Task: estimate the PBEsol result for tetragonal SrGeN (P4/nmm).
Answer: ΔH$_f$ -0.7 eV atom⁻¹

Q: What does HSE06 give for NdCd (Pm-3m) (remark: doubtful: the run may have ended in a false, metastable or unconverged electronic or spin state)?
A: The mean atomic volume is 32 Å³/atom.